At the HSE level, B on Si's site with added H near the interface of pseudomorphic Si0.75Ge0.25 on Si(001) (0.7 Å into the Si0.75Ge0.25 from interface 1) (remark: one site in one model; the passivant doesn't stay bonded at the defect) shows a M_tot (spin) for charge state -1 of 1 μB and a Hirshfeld spin moment of the H atom carrying the most spin, charge state -1 of 0.16 μB.
At the GGA-PBEsol level, the band of the antisymmetric Rh-N stretch of NH bonded to N and two Rh (one mode per cell) at the reacting site after the step N2H4 → NHNH2* + H* (N2H4 dissociates at a bond to H) on bare rhodium (111) substrate (in-plane cell area of 1.0 nm²) (remark: the product may have lower forms) shows a bond length averaged over the stretching bonds of 2.051 angstrom.
At the PBEsol on r2SCAN geometries level, an Os-for-Al substitution in Al3Ni2 (P-3m1) (lowest-energy inequivalent site) (remark: not checked against measurements) shows a dissolution energy of Os with elemental bulk Os and Al as reference states of 2.42 eV.
According to r²SCAN, Sn at the coincidence interface of Rh(111) with β-Si3N4(0001) (one solute atom per 1.56 nm², matched at 25:3 surface cells, rotated by 30°, Si3N4 strained by 2% and 2%) (remark: not checked against measurements; an idealized interface, with no sites tried inside the Si3N4; the host has moments that may be an artifact; the fracture surfaces are metastable) has a free-surface segregation energy of a solute from a substitutional site in bulk Rh to the Rh fracture surface (negative if bound) of -1.43 eV.
At the PBEsol + Landauer transport level, Mn substituting for Sc at the Σ3 (112)[1-10] symmetric tilt grain boundary in L12 Al3Sc (0.61 solute atoms per nm²) (remark: the same calculation in r2SCAN missed its lab check on pure metals' clean boundaries; what a magnetic solute adds depends strongly on the functional; may not be converged) shows a RA of the spin-up channel alone of 3.81 fΩ m² and a specific resistance of the spin-down channel of 3.54 fΩ m².
At the r2SCAN on r2SCAN+rVV10 geometries level, a Zr atom (in C9H17N2Zr; bonded to 2 N and 5 C, and to Ge of the surface) of the adsorbed product of the step ZrCp(NMe2)3 → Zr(C5H5)(NMe2)2* + NMe2* on bare Ge(100), with buckled dimers (p(2×2)) (coverage 0.78 per nm²) (remark: the product may have lower forms) shows a Bader atomic charge q(Zr) in the electronic ground state of 2.03 e.
According to LAK ΔSCF on r2SCAN geometries, a Zn atom (with a share of the trapped electrons; neighbours O at 2.00, 2.06 and 2.16 Å; nearest metal Ga at 2.45 Å; 2.4 Å from the defect) at an O vacancy holding one H (charge -1; as H on metal; the missing O was bonded to 2 In and 2 Zn; nearest metals In at 2.2 Å, In at 2.3 Å, Zn at 2.4 Å, Ga at 2.9 Å and Zn at 3.0 Å) in amorphous oxide with a metal composition of In:Ga:Zn = 2:1:3 (remark: not checked against measurements; a learned potential made the glass; it may ionize in a larger cell; metals trap two of the electrons, and in HSE06 such forms are almost never as stable as charge +1; without the cell's charged background, about 0.2 eV higher per unit of positive charge) has a Zn 2p BE shift vs. mean Zn BE of the defect-free film of -0.01 eV.
At the r2SCAN+rVV10 level, one Ar atom on free-standing graphene with a divacancy whose 4 rim atoms each carry one H (at the TS for diffusion through the layer) shows a pore widening as mean in-plane displacement of the nearest H atoms away from the guest of 0.35 angstrom, a largest sheet-atom displacement of 0.94 angstrom, a deformation energy E_def of the sheet of 3.36 eV and a total m_spin of 0.00 μB.
At the ωB97M-V/C-PCM//B3LYP-D4 level, acid hydrolysis of the Si–O bond in the SiO2 cluster model Si(OSiH3)F2-OSiH3 by aqueous H3O⁺ (A-type (associative) path, +1 explicit H2O, 1 M etchant) (remark: this method missed its lab check; with so few waters the barrier may be far off) shows a Gibbs free energy of activation ΔG‡ at 25 °C for the greatest climb from the reactants or any previously reached minimum of 112.9 kJ mol⁻¹ and a base-10 logarithm of the per-bond Eyring rate in s⁻¹ at 25 °C and an etchant concentration of 1 mol L⁻¹ of -7.0.
According to r²SCAN, vanadium diffusing by the vacancy mechanism in AlOs (Pm-3m) (on the Al sublattice, in a pair with one Al vacancy) (remark: not checked against measurements; a lower, disordered structure isn't counted; in the lowest pair an atom of Os has filled the Al vacancy and left its own site empty) has a solute–vacancy binding energy (positive = attractive) of -0.02 eV.
According to r²SCAN, Mg-doped BAs (F-43m, 3.12% of B sites substituted, 1.1×10²¹ cm⁻³) (ordered neutral dopants, r2SCAN lattice parameters of the pristine host, site symmetry -43m) (remark: not checked against measurements) has a mean nearest-neighbour distance of magnesium of 2.343 angstrom, a Mg off-center displacement of 0.00 angstrom and a mean bond distance between the atom to be replaced and its first neighbours in the perfect host crystal of 2.072 angstrom.
At the r²SCAN level, a carbon vacancy close to the interface between a SiO2 overlayer and 4H-SiC(1-100) (2.0 Å into the 4H-SiC from interface 1, at a site bonded to 4 Si, Fermi level at the VBM of 4H-SiC, against graphite) (remark: one site in one model; the defect moves or rebonds away from this site; includes a wider rearrangement of the stack; not checked against measurements) shows a defect formation energy in charge state +2 of 1.98 eV.
At the r2SCAN+rVV10 level, the (101) face of fluorinated anatase TiO2 (terminal F: 5.2 per nm², bridging F: 5.2 per nm²) after 3.4 O per nm² were each replaced by 2 F atoms (surface area of 1.16 nm² per cell) (remark: a rebuilt layer, which a real surface needn't reach; from a provisional projection) shows a mean ICOHP for F-Ti pairs where the added F binds to 1 Ti of -6.44 eV and a mean ICOBI per F–Ti bond, added F with 1 Ti neighbors of 0.98.
According to RPBE//rev-vdW-DF2, SiH3Cl* → SiH3* + Cl* over Si-terminated NbSi2(10-12) in the presence of 7.8 CH3 per nm² (in-plane cell area 1.53 nm²) (remark: the surface itself rearranges; the layer rearranges into a higher form than its reference, and a lower one may exist; the barrier may be too high, as the path starts above the reactants' lowest state; may include a further rebuilding of the surface; the barrier may be too low, as DFT didn't follow the whole path; the reactant is unbound in this method, so this means little) has a reaction barrier measured from the adsorbed reactant of 1.01 eV.
According to r2SCAN+rVV10, the reaction O-Mn(C5H5)* + H2O + H2O → O-Mn(OH)* + CpH + H2O (co-reactant's ligand exchange; following O-H* + MnCp2 → O-Mn(C5H5)* + CpH; the grafted Mn is bonded to one O and one OH of the surface) on α-cristobalite SiO2(101) terminated by 4.9 non-geminal single silanol groups per nm² (A = 1.63 nm² per surface cell) (remark: a second program differs on some of this step's energies; the reference surface isn't in its lowest form; the reference surface relaxed to a lower form) has a d_Mn-O (new bond, final state) of 1.88 angstrom.
At the r²SCAN level, Cu on Zr's site in monoclinic ZrO2 (P21/c) (charge -1, atom: O with 1 Cu at 1.82 Å and 2 Zr at 2.06 to 2.19 Å, 1.8 Å from the defect) (remark: the ground state's spin is unsure) shows a ground-state q_Bader(O) of -1.14 e and a shift in the QTAIM atomic charge of O from its value in the defect-free crystal of 0.16 e.
According to RPBE at r2SCAN's lattice, the C-Mg pair (C_B–Mg_B) in c-BN (C1-symmetric defect with net charge -2) has a mean C–N distance (defect C to 2 N neighbours) of 1.430 angstrom.
At the r²SCAN level, indium-doped ZrO2 in the polar Pca2_1 phase, In on 6.25% of cation sites with compensating V_O on 1.56% of O sites (+2% biaxial strain relative to the polar phase's (111) plane, lowest-energy orientation for this phase, one Zr30In2O63 SQS cell) (remark: not checked against measurements) shows a smallest of the three pseudocubic lattice parameters of 5.121 angstrom, an intermediate-length cell edge in the pseudocubic setting of 5.136 angstrom and a maximum pseudocubic lattice parameter of 5.339 angstrom.
According to rev-vdW-DF2//r2SCAN+rVV10, the reaction In* + F* + Hdmae(g) → In(dmae)* + HF(g) (dmae = 2-dimethylaminoethoxide) at a top In atom (originally bonded to 3 O and 3 F) on bixbyite-structure In2O3(111) fluorinated to 3.4 F per nm² (surface area of 1.78 nm² per cell) (remark: not checked against measurements) has a ligand-uptake reaction energy of -0.62 eV.
According to LAK on r2SCAN geometries, GaN:Hg (P6₃mc) with [Hg] = 6.1×10²⁰ cm⁻³ (1.39% of Ga sites) (without spin-orbit coupling, periodic arrangement of neutral dopant atoms, undoped bulk r2SCAN cell dimensions) (remark: not checked against measurements; its carriers are neither clearly free nor bound) has a magnetic moment per dopant atom of 0.99 μB, a Hg magnetic moment of 0.07 μB and a spin moment on the atoms adjacent to Hg of 0.43 μB.
According to binary-encounter-Bethe (BEB) theory on G0W0 levels//ωB97X-D3(BJ), gaseous GeFI2 (name: fluorodiiodogermyl radical) (remark: not checked against measurements) has a total electron-impact ionization cross section at 70 eV of 14.7 Å², a total electron-impact ionization cross section at 100 eV of 13.7 Å², a total electron-impact ionization cross section at 200 eV of 10.3 Å², a total electron-impact ionization cross section at 500 eV of 5.82 Å² and a total electron-impact ionization cross section at 1000 eV of 3.47 Å².
According to HSE06 on r2SCAN geometries, an O atom (bonded to 3 In and 1 Ga; 3.96 Å from the defect) at interstitial H (charge -1; as H on metal; nearest metals In at 1.8 Å, In at 1.9 Å, Zn at 2.7 Å, Zn at 3.4 Å and In at 3.4 Å) in amorphous In-Ga-Zn oxide (In:Ga:Zn = 5:1:3) (remark: such values missed their lab check; a learned potential made the glass; usually not the lowest form at this charge; includes a lasting rearrangement of the glass) has an electric quadrupole coupling constant C_Q of the O-17 nucleus of -3.22 MHz.
According to HSE06-D3(BJ)//r2SCAN+rVV10, the reaction NH3(g) → NH2* + H* (dissociative adsorption; NH2 goes to the Ge atom and H to the Sn atom) at the two atoms of one dimer (bare Ge and bare Sn) on otherwise hydrogen-covered germanium (001)-(2×1) surface (A = 2.56 nm² per surface cell) (remark: r2SCAN+rVV10 missed its lab check on barriers) has an energy barrier measured from the adsorbed state of 1.69 eV, an apparent activation energy (TS relative to the separated reactants) of 0.56 eV and a reverse activation energy of 1.26 eV.
At the r2SCAN+rVV10 on rescaled r2SCAN geometries level, a Cl interstitial defect in WC (P-6m2) (energetically most favorable site, Cl supplied by HCl precursor, H2 given off) (remark: not checked against measurements; the small cell strains the interstitial, raising its energy) shows a dissolution energy neglecting zero-point vibrations of 9.37 eV and an E_sol incl. r2SCAN ZPE of 9.40 eV.
At the r2SCAN+rVV10 level, an individual hafnium atom adsorbed on TiN(111) with a full oxygen adlayer continuing the nitrogen sublattice (remark: an idealized termination) shows a d(ad–O), shortest, most stable site of 1.96 angstrom, a height above the topmost atom of the clean surface at the most stable adsorption site of 1.22 angstrom, a net Bader charge at the lowest-energy adsorption site of 1.90 e and an abs(ms) of the adatom from Hirshfeld partitioning, lowest-energy adsorption site of 0.76 μB.
At the PBEsol on HSE06 geometries level, the N-Zr pair (N_O–Zr_La) in A-type La2O3 (charge +3, spin 1/2, on the O site with 4 La at a mean 2.39 Å, about C1 symmetry, nucleus: Zr with 5 O at 2.08 to 2.17 Å and 1 N at 2.25 Å, part of the defect, 2.25 Å from the atom with the most spin) (remark: the isotropic part is numerically unsure by about 3 MHz; the isotropic part lacks core polarization) shows an a_iso(⁹¹Zr) of 0.57 MHz.
According to r2SCAN ΔSCF, an O atom (neighbours Ga at 1.95 Å (which has 4 O), Ga at 1.98 Å (5 O), Ga at 2.01 Å (5 O), Ga at 2.27 Å (5 O); 3.87 Å from the defect) at an O vacancy (charge +2; the missing O was bonded to 1 In and 2 Ga; nearest metals Ga at 2.4 Å, Ga at 2.6 Å, In at 2.6 Å, In at 3.0 Å and Ga at 3.1 Å) in non-crystalline In-Ga oxide of metal composition In:Ga = 1:5 (remark: not checked against measurements; a learned potential made the glass; includes a lasting rearrangement of the glass; without the cell's charged background, about 0.2 eV higher per unit of positive charge) has an O 1s BE shift vs. mean O BE of the defect-free film of -0.05 eV.
At the HSE06 (partly with r2SCAN force constants) + T-matrix level, a C-for-Al substitution in corundum (Al2O3) (charge state -1) (remark: not checked against measurements; the defect's scattering is probably a little low; a charged defect's resonance can depend on the cell's size) shows a frequency of the lowest phonon-scattering resonance, sharp or broad, determined from scattering phase shifts of 6.2 THz.
According to r²SCAN, MgZnO2 (Pmc2₁) with 12.5% Ce substitution for Mg (2.6×10²¹ cm⁻³) (ordered alloy, periodic array of neutral dopants, at the undoped r2SCAN lattice, site symmetry m) (remark: not checked against measurements) has a mean nearest-neighbour distance of cerium of 2.239 angstrom, a shortest distance from Ce to an atom in its first coordination shell of 2.228 angstrom, a longest bond length around Ce of 2.269 angstrom, a Ce off-center displacement of 0.08 angstrom, a magnetic moment per dopant atom of 1.08 μB and a mean bond distance between the atom to be replaced and its first neighbours in the perfect host crystal of 1.964 angstrom.
According to PBEsol ΔSCF on HSE06 geometries, a Si atom (bonded to 2 Si at 2.31 to 2.34 Å and 1 Ge at 2.44 Å; 0.0 Å from the defect's centre; 0.7 Å into the Si0.75Ge0.25 from the interface) at a Si dangling bond (backed by two Si and one Ge, a centre of the Pb family) (charge -1; 0.7 Å into the Si0.75Ge0.25 from the interface) in a stack of SiO2 on strained Si0.75Ge0.25(001) lattice-matched in plane to Si (remark: atoms' shifts narrowly missed their lab check; one small model of the interface; the alloy is an ordered stand-in; the frozen core made Si's shifts 12% too large in test molecules) has a Si 2p binding energy shift referenced to the average in the interior of defect-free Si0.75Ge0.25 of -1.26 eV, an initial-state contribution to the Si 2p core-level shift relative to the mean line position inside defect-free Si0.75Ge0.25 of -1.33 eV and a total Si 2p BE shift minus its initial-state part (ref. mean line inside defect-free Si0.75Ge0.25) of 0.07 eV.
According to r²SCAN, In replacing Al near the interface of an amorphous Al2O3 layer on amorphous InGa3Zn2O8 (0.0 Å into the amorphous InGa3Zn2O8 from interface 2, at a site bonded to 4 O, Fermi level at the VBM of amorphous InGa3Zn2O8, against tetragonal In and fcc Al) (remark: one site in one model; not checked against measurements) has a defect formation energy in charge state +1 of 3.75 eV and a defect formation energy in charge state 0 of 4.07 eV.
According to HSE, the Ca-H pair (Ca_Hf–H_i) in monoclinic HfO2 (total magnetization (μB): 1 for q = 0, 0 for q = -1) (remark: one charge is never the lowest (negative U); the host also self-traps holes; from an extrapolated curve; such barriers missed their lab check, and real ones can be far lower) has a classical thermal barrier for hole capture from the 1D configuration-coordinate model, starting charge state -1 of 0.07 eV and a Marcus barrier for hole capture in charge state -1 of 0.09 eV.